Q: What does r2SCAN meta-GGA give for Ti4Pb2C3(0001) (P-3m1)?
A: The surface energy per unit area is 0.09 J/m^2.